First-principles data

[HSE06] hexagonal La2O3 (space group P-3m1), Si on La's site next to interstitial H, charge +1, spin 1/2, about C1 symmetry, nucleus: La with 7 O at 2.40 to 2.85 Å, 3.84 Å from the atom with the most spin (remark: hardly checked against measurements for such a metal; this charge is never the stable one; probably depends on the cell's size; the orbital term is left out, and may be large; the isotropic part lacks core polarization): isotropic hyperfine constant a_iso of ¹³⁹La = 38.4 MHz, lanthanum-139 axial hyperfine parameter b (with A∥ = a + 2b) = 10.9 MHz